DFT results

crystal & symmetry & case & theory & remark & result \\
\hline
4H-SiC & P63mc & Cl on C's site next to a vacancy of Si, 4H polytype, charge -1, on the Si site with 4 C at 1.88 to 1.89 Å and the C site with 4 Si at 1.88 to 1.90 Å & r2SCAN & - & average partial charge from Bader analysis of 3 carbon atoms 2.4 Å away from the defect center -2.62 e; average partial charge from Bader analysis of 3 silicon atoms 2.7 Å away from the defect center 2.68 e; Bader effective charge of an individual C atom at a distance of 3.0 Å from the defect center -2.73 e; average partial charge from Bader analysis of 6 silicon atoms 3.2 Å away from the defect center 2.74 e; average partial charge from Bader analysis of 3 silicon atoms 3.7 Å away from the defect center 2.75 e \\
clean (111) surface of iridium & - & C atom (in C3H9Si; bonded to 3 H and Si; one of 3 alike) of the adsorbed product of the step SiHMe3 → SiMe3* + H*, 0.98 nm⁻² coverage & r²SCAN on r²SCAN+rVV10 geometries & the product may have lower forms & Q_Bader of C (ground state) -0.71 e; net Bader charge of the core-ionized carbon atom, core-hole charge included -1.39 e; increase in the adsorbate's Bader electron population with the core hole (an overestimate of the charge transfer) 0.50 \\
amorphous HfO2 with 6.7 OH per nm² & - & C atom (bonded to 2 H, O and C) of intact adsorbed EtOH, coverage 0.84 per nm² & r²SCAN on r²SCAN+rVV10 geometries & one small patch, and a learned potential made the glass & Q_Bader of C (ground state) 0.48 e; net Bader charge of the core-ionized carbon atom, core-hole charge included -0.60 e; increase in the adsorbate's Bader electron population with the core hole (an overestimate of the charge transfer) 0.13 \\
clean (0001) surface of ruthenium & - & C atom (bonded to 3 H and C; one of 3 alike) of intact adsorbed (2,4-dimethylpentadienyl)(ethylcyclopentadienyl)ruthenium, 0.99 nm⁻² coverage & r²SCAN on r²SCAN+rVV10 geometries & partly dissociated, with a bond stretched by over 18% & Q_Bader of C (ground state) 0.06 e; net Bader charge of the core-ionized carbon atom, core-hole charge included -1.10 e; increase in the adsorbate's Bader electron population with the core hole (an overestimate of the charge transfer) 0.74; range of initial-state C 1s core-level shifts among like atoms (max − min) 0.29 eV \\
trimethylsilylated α-cristobalite SiO2(101) (2.4 OSiMe3/nm², 2.4 OH/nm²) & - & C atom (in C5H2F6O2; bonded to O and 2 C, and to C of the surface) of reacted hexafluoroacetylacetone (enol) (turned into C6H5F6O2 (with CH3 from the slab, on Si)), 0.61 nm⁻² coverage & r²SCAN on r²SCAN+rVV10 geometries & one of several forms of this termination; other products may be lower & Q_Bader of C (ground state) 0.60 e; net Bader charge of the core-ionized carbon atom, core-hole charge included -0.48 e; increase in the adsorbate's Bader electron population with the core hole (an overestimate of the charge transfer) 0.59 \\
bare NiSi(010), in the setting Pnma, whose b is the shortest axis & - & C atom (in C5CrO5; bonded to O and Cr, and to Ni of the surface) of reacted Cr(CO)6 (split into C5CrO5 (on Ni and Si) and CO (on Ni)), coverage 0.89 per nm² & r²SCAN on r²SCAN+rVV10 geometries & the thin slab distorts; the surface is metastable, as it has a lower form; other products may be lower & Q_Bader of C (ground state) 0.80 e; net Bader charge of the core-ionized carbon atom, core-hole charge included 0.13 e; increase in the adsorbate's Bader electron population with the core hole (an overestimate of the charge transfer) 0.98 \\
bare cubic TaN(100), distorted & - & C atom (bonded to 2 C and O, and to Ta of the surface) of intact adsorbed acetylacetone (enol), coverage 0.65 per nm² & r²SCAN on r²SCAN+rVV10 geometries & the thin slab distorts; the surface is metastable, as it has a lower form; at best metastable, as a reacted form is lower & Q_Bader of C (ground state) 0.11 e; net Bader charge of the core-ionized carbon atom, core-hole charge included -0.68 e; increase in the adsorbate's Bader electron population with the core hole (an overestimate of the charge transfer) 0.62 \\
(OH + H)/Si(100)-(2×1) (one pair per dimer, all OH on one side of the row) & - & C atom (in CHF2; bonded to H and 2 F, and to O of the surface) of reacted CF2 (turned into CHF2 (with H from the slab, on O)), 0.85 nm⁻² coverage & r²SCAN on r²SCAN+rVV10 geometries & other products may be lower & Q_Bader of C (ground state) 1.76 e \\
amorphous Al2O3 bearing 7.2 OH groups per square nanometer & - & C atom (bonded to 3 H and C) of intact adsorbed butanal, 0.90 nm⁻² coverage & r²SCAN on r²SCAN+rVV10 geometries & one small patch, and a learned potential made the glass; the surface is metastable, as it has a lower form & Q_Bader of C (ground state) 0.01 e; net Bader charge of the core-ionized carbon atom, core-hole charge included -1.15 e; increase in the adsorbate's Bader electron population with the core hole (an overestimate of the charge transfer) 0.06 \\
bare W(110) & - & C atom (in C6H17N3Si; bonded to 3 H and N; C-N 1.45 Å) of reacted SiH(NMe2)3 (split into C6H18N3Si (on W) and H (on W)), coverage 0.88 per nm² & r²SCAN on r²SCAN+rVV10 geometries & other products may be lower & Q_Bader of C (ground state) 0.33 e \\
gaseous pyrrolidine & - & C atom (bonded to 2 H, N and C; one of 2 alike), one molecule in free space & r²SCAN on r²SCAN+rVV10 geometries & - & Q_Bader of C (ground state) 0.37 e; net Bader charge of the core-ionized carbon atom, core-hole charge included -0.75 e \\
pristine NiAl (110) facet & - & C atom (bonded to H and 2 C; one of 3 alike) of intact adsorbed pyridine, 1.08 nm⁻² coverage & r²SCAN on r²SCAN+rVV10 geometries & - & Q_Bader of C (ground state) -0.08 e; range of initial-state C 1s core-level shifts among like atoms (max − min) 0.32 eV \\
InP (indium phosphide) & F-43m, no. 216 & substitutional C on the P site at the (111) intrinsic stacking fault, q = -1 & r²SCAN (VASP) & - & Bader charge of C at the site nearest the fault plane -1.2 e; distance from C on the site closest to the fault plane to its nearest In neighbor 2.244 angstrom; distance of the C atom from its nominal position when occupying the site nearest the fault plane 0.00 angstrom; Bader charge of C far from the fault -1.2 e; shortest nearest-neighbour distance d(C–In) at a site remote from the fault 2.243 angstrom; off-site shift Δr(C) at a site remote from the fault 0.00 angstrom \\
amorphous InGaZnO4 bearing 6.9 OH groups per square nanometer & - & C atom (bonded to 3 H and C; one of 3 alike) of intact adsorbed AlEt3, 0.86 nm⁻² coverage & r²SCAN on r²SCAN+rVV10 geometries & one small patch, and a learned potential made the glass; the surface is metastable, as it has a lower form; at best metastable, as a reacted form is lower & Q_Bader of C (ground state) -0.01 e; net Bader charge of the core-ionized carbon atom, core-hole charge included -1.12 e; increase in the adsorbate's Bader electron population with the core hole (an overestimate of the charge transfer) 0.06; range of initial-state C 1s core-level shifts among like atoms (max − min) 0.15 eV \\
clean (110) surface of tantalum & - & C atom (in C2H3O; bonded to O and C, and to 3 Ta of the surface) of reacted acetic acid (split into C2H3O (on Ta) and OH (on Ta)), 0.81 nm⁻² coverage & r²SCAN on r²SCAN+rVV10 geometries & other products may be lower & Q_Bader of C (ground state) -0.38 e; net Bader charge of the core-ionized carbon atom, core-hole charge included -0.85 e; increase in the adsorbate's Bader electron population with the core hole (an overestimate of the charge transfer) 0.84 \\
gaseous toluene & - & C atom (bonded to H and 2 C; the highest in binding energy of 3 such; one of 2 alike), one molecule in free space & r²SCAN on r²SCAN+rVV10 geometries & - & Q_Bader of C (ground state) 0.00 e; net Bader charge of the core-ionized carbon atom, core-hole charge included -1.21 e \\
hydroxylated w-ZnO(0001) with a bridging OH coverage of 5.6 nm⁻² & - & C atom (in C2F3O2; bonded to 2 O and C) of the adsorbed product of the step OH* + CF3COOH → O2CCF3* + H2O, 0.92 nm⁻² coverage & r²SCAN on r²SCAN+rVV10 geometries & the slab has an unscreened polarization field; the product may have lower forms & Q_Bader of C (ground state) 1.79 e \\
monoclinic ZrO2(-111) hydroxylated to 4.5 bridged OH groups/nm² & - & C atom (in C4H9S; bonded to 2 H and 2 C; one of 2 alike) of reacted BuSH (split into C4H9S (on Zr) and H (on O)), 0.75 nm⁻² coverage & r²SCAN on r²SCAN+rVV10 geometries & other products may be lower & Q_Bader of C (ground state) 0.04 e; net Bader charge of the core-ionized carbon atom, core-hole charge included -1.04 e; increase in the adsorbate's Bader electron population with the core hole (an overestimate of the charge transfer) 0.14 \\
clean (110) surface of molybdenum & - & C atom (bonded to 3 H and N; one of 8 alike) of intact adsorbed Zr(NMe2)4, 0.89 nm⁻² coverage & r²SCAN on r²SCAN+rVV10 geometries & - & Q_Bader of C (ground state) 0.32 e; net Bader charge of the core-ionized carbon atom, core-hole charge included -0.82 e; increase in the adsorbate's Bader electron population with the core hole (an overestimate of the charge transfer) 0.60; range of initial-state C 1s core-level shifts among like atoms (max − min) 0.49 eV \\
pristine p(2×2)-reconstructed Ge(100) with buckled dimers & - & C atom (in CO; bonded to O, and to Ge of the surface) of reacted Mo(CO)6 (split into C5MoO5 (on Ge) and CO (on Ge)), 0.78 nm⁻² coverage & r²SCAN on r²SCAN+rVV10 geometries & other products may be lower & Q_Bader of C (ground state) 0.91 e \\
gaseous tetrakis(tert-butoxo)titanium (Ti(OtBu)4) & - & C atom (bonded to 3 H and C; one of 12 alike), one molecule in free space & r²SCAN on r²SCAN+rVV10 geometries & - & Q_Bader of C (ground state) 0.03 e; net Bader charge of the core-ionized carbon atom, core-hole charge included -1.09 e; range of initial-state C 1s core-level shifts among like atoms (max − min) 0.30 eV \\
gaseous bis(acetylacetonato)zinc (Zn(acac)2) & - & C atom (bonded to H and 2 C; one of 2 alike), one molecule in free space & r²SCAN on r²SCAN+rVV10 geometries & - & Q_Bader of C (ground state) -0.06 e; net Bader charge of the core-ionized carbon atom, core-hole charge included -1.28 e \\
diamond(100)-(2×1), with one H on each dimer atom & - & surface C atom (bonded to 4 C; 1.6 Å below the surface's top heavy atom; one of 8 alike) & r²SCAN on r²SCAN+rVV10 geometries & - & Q_Bader of C (ground state) 0.02 e; net Bader charge of the core-ionized carbon atom, core-hole charge included -0.91 e \\
clean hexagonal La2O3(0001) & - & C atom (in C2H6N; bonded to 3 H and N, and to La of the surface) of the adsorbed product of the step SiMe3(NMe2) → SiMe3* + NMe2*, 0.83 nm⁻² coverage & r²SCAN on r²SCAN+rVV10 geometries & the product may have lower forms; a little less sure, as it converged slowly & net Bader charge of the core-ionized carbon atom, core-hole charge included -0.75 e; increase in the adsorbate's Bader electron population with the core hole (an overestimate of the charge transfer) 0.18 \\